Ba3Ge2Si2 (Immm), at 1.5 GPa; PET-OMat-S (machine-learned potential); V/N: 28.9 Å^3/atom
FeKP (P4/nmm), at 1.5 GPa; DFT (r2SCAN); V/N: 22.9 Å^3/atom
Hg<sub>3</sub>Cd<sub>4</sub>S<sub>6</sub>Se (R3m); DFT (r2SCAN); V/N: 26.2 Å^3/atom
Ga<sub>4</sub>CO<sub>4</sub> (Cmc2<sub>1</sub>); DFT (r2SCAN); V/N: 13.7 Å^3/atom